rev-vdW-DF2//r2SCAN+rVV10 predicts that the removal of one surface atom as CuBr(g) on initially clean Cu(110) after adsorption of 5.6 Br atoms per nm² (cell area 0.72 nm²) (remark: not checked against measurements; an upper bound) has a ΔE_rem (minimum over sites found, any ligands supplied by the surface) of 3.77 eV.
r2SCAN+rVV10 gives the removal of one surface atom as ZrBr4(g) on hydroxylated monoclinic ZrO2(-111), with 4.5 bridging OH per nm², after replacing 4.5 OH per nm² by Br (cell area 1.33 nm²) (remark: not checked against measurements; an upper bound) a ΔE_rem (minimum over sites found, any ligands supplied by the surface) of 7.68 eV.
RPBE//r2SCAN+rVV10 predicts that the removal of one surface atom as InCl3(g) on Cl-covered InP(110) at a coverage of 8.2 Cl atoms/nm², starting from the clean surface (cell area 1.47 nm²) (remark: not checked against measurements; a rebuilt layer, which a real surface needn't reach; an upper bound) has a ΔE_rem (minimum over sites found, any ligands supplied by the surface) of 0.57 eV.
r2SCAN+rVV10 predicts that the removal of one surface atom as Ru(g) on initially clean Ru(0001) after adsorption of 7.9 Cl atoms per nm² (cell area 0.76 nm²) (remark: not checked against measurements; an upper bound) has a ΔE_rem (minimum over sites found, any ligands supplied by the surface) of 7.79 eV.
r2SCAN+rVV10 gives the removal of one surface atom as Ti(g) on rearranged form of bare C54-TiSi2(001), after adsorbing 3.8 H per nm² (1.57 nm² cell) (remark: not checked against measurements; an upper bound) a ΔE_rem (minimum over sites found, any ligands supplied by the surface) of 6.36 eV.
RPBE//r2SCAN+rVV10 gives the removal of one surface atom as ZnCl2(g) on initially bare amorphous InGaZnO4, after replacing 3.4 O per nm² by 2 Cl each (1.16 nm² cell) (remark: not checked against measurements; a rebuilt layer, which a real surface needn't reach; an upper bound; one patch of a glass that a learned potential made) a ΔE_rem (minimum over sites found, any ligands supplied by the surface) of 0.95 eV.
rev-vdW-DF2//r2SCAN+rVV10 predicts that the removal of one surface atom as SiI4(g) on Si(100)-(2×1), with one H on each dimer atom, after replacing 5.1 H per nm² by I (1.18 nm² cell) (remark: not checked against measurements; an upper bound) has a ΔE_rem (minimum over sites found, any ligands supplied by the surface) of 6.42 eV.
RPBE//r2SCAN+rVV10 gives the removal of one surface atom as SiF4(g) on initially bare Si0.5Ge0.5(100), with buckled dimers (p(2×2)), after adsorbing 8.2 F per nm² (cell area 1.23 nm²) (remark: not checked against measurements; a rebuilt layer, which a real surface needn't reach; an upper bound; one random arrangement of the alloy) a ΔE_rem (minimum over sites found, any ligands supplied by the surface) of 1.07 eV.
rev-vdW-DF2//r2SCAN+rVV10 predicts that the removal of one surface atom as AgCl(g) on initially clean Ag(100) after adsorption of 9.0 Cl atoms per nm² (cell area 1.33 nm²) (remark: not checked against measurements; a rebuilt layer, which a real surface needn't reach; an upper bound) has a ΔE_rem (minimum over sites found, any ligands supplied by the surface) of 2.13 eV.
rev-vdW-DF2//r2SCAN+rVV10 gives the removal of one surface atom as ZnF2(g) on fluorinated wurtzite ZnO(0001), with 5.6 bridging F per nm², after replacing 0.9 O per nm² by 2 F each (1.08 nm² cell) (remark: not checked against measurements; a rebuilt layer, which a real surface needn't reach; an upper bound; the polar slab has an unscreened field) a ΔE_rem (minimum over sites found, any ligands supplied by the surface) of 3.68 eV.
HSE06//r2SCAN+rVV10 gives the removal of one surface atom as H2O(g) on initially bare anatase TiO2(101), after adsorbing 7.8 HBr per nm² (1.16 nm² cell) (remark: not checked against measurements; a rebuilt layer, which a real surface needn't reach; an upper bound) a ΔE_rem (minimum over sites found, any ligands supplied by the surface) of 0.68 eV.
r2SCAN+rVV10 gives the removal of one surface atom as AlF3(g) on F-covered NiAl(110) at a coverage of 4.3 F atoms/nm², starting from the clean surface (cell area 0.92 nm²) (remark: not checked against measurements; a rebuilt layer, which a real surface needn't reach; an upper bound) a ΔE_rem (minimum over sites found, any ligands supplied by the surface) of 2.82 eV.
r2SCAN+rVV10 predicts that the removal of one surface atom as TiCl4(g) on TiN(111), with a full layer of O in the places of the next N, after adsorbing 6.5 Cl per nm² (0.93 nm² cell) (remark: not checked against measurements; a rebuilt layer, which a real surface needn't reach; an upper bound) has a ΔE_rem (minimum over sites found, any ligands supplied by the surface) of 1.34 eV.
rev-vdW-DF2//r2SCAN+rVV10 predicts that the removal of one surface atom as HfCl4(g) on HCl-exposed a-HfO2 (initially 6.7 OH/nm²), HCl uptake 5.0 nm⁻² (cell area 1.20 nm²) (remark: not checked against measurements; a rebuilt layer, which a real surface needn't reach; an upper bound; one patch of a glass that a learned potential made) has a ΔE_rem (minimum over sites found, any ligands supplied by the surface) of 4.39 eV.
RPBE//r2SCAN+rVV10 gives the removal of one surface atom as AuBr3(g) on initially clean Au(100) after adsorption of 17.8 Br atoms per nm² (cell area 1.34 nm²) (remark: not checked against measurements; a rebuilt layer, which a real surface needn't reach; an upper bound) a ΔE_rem (minimum over sites found, any ligands supplied by the surface) of -0.79 eV.
r2SCAN+rVV10 predicts that the removal of one surface atom as Pd(g) on initially clean Pd(110) after adsorption of 4.7 Cl atoms per nm² (cell area 0.86 nm²) (remark: not checked against measurements; an upper bound; its electronic state is in doubt; r2SCAN+rVV10's magnetism here may be an artefact) has a ΔE_rem (minimum over sites found, any ligands supplied by the surface) of 4.77 eV.